Computed values

| Crystal | Space group | Case | Method | Remark | Result |
|---|---|---|---|---|---|
| cubic cobalt monosilicide | No. 198 | point defect S<sub>i</sub>, energetically most favorable site, gaseous S<sub>2</sub> as the S reservoir | r²SCAN+rVV10 on rescaled r²SCAN geometries | not checked against measurements; the small cell strains the interstitial, raising its energy | solution energy without ZPE correction 6.31 eV; impurity solution energy after r2SCAN zero-point correction 6.38 eV |
| indium zinc oxide (amorphous, 1 In per 5 Zn) | - | In atom (bonded to 5 O and 1 H; to 6 O without the defect; 2.21 Å from the defect) at an O vacancy holding one H (charge +1; as H on metal; the missing O was bonded to 2 In and 2 Zn; nearest metals Zn at 1.9 Å, In at 2.2 Å, In at 2.4 Å, Zn at 2.7 Å and Zn at 3.6 Å) | LAK on r²SCAN geometries | such values missed their lab check, which had only other elements; a learned potential made the glass | nuclear quadrupole interaction constant C_Q(¹¹⁵In) -295 MHz |
| α-quartz SiO<sub>2</sub>(0001) with 9.7 geminal silanols per nm², F-substituted at 6.3 OH sites per nm² | - | one impact of a neutral 25 eV Ar atom, normal incidence, on a line 0.42 Å from F at the top and 1.70 Å from H 0.1 Å below the top, slab at 0 K, depth measured down from the highest host atom, negative above it | r²SCAN molecular dynamics | the total energy wasn't well conserved; one trajectory, not a mean | projectile KE after 71.2 fs 0.88 eV; projectile KE after 111.7 fs 0.12 eV; projectile KE after 152.2 fs 0.22 eV; projectile KE after 233.2 fs 0.45 eV; projectile KE after 273.7 fs 0.46 eV |
| zinc-blende-type GaN alloyed with Sr and Ge at cation fractions of 12.5% and 12.5%, respectively | - | 0 GPa, Ga<sub>36</sub>Sr<sub>6</sub>Ge<sub>6</sub>N<sub>48</sub> quasirandom supercell, single configuration | GGA-PBEsol | not checked against measurements | relative energy with respect to the wurtzite phase 4.3 meV per formula unit |